LiMgAsO4 (space group #62), (101) slab; the study of adsorption in HSE06+D4 (starting from r2SCAN's structures); adsorption energy E_ads of OH calculated using HSE06 with the D4 dispersion correction: 2.11 eV
ilmenite zinc metastannate, (0001) slab, slab: large; the study of adsorption in HSE06+D4 (starting from r2SCAN's structures); adsorption energy E_ads of OH calculated using HSE06 with the D4 dispersion correction: 2.32 eV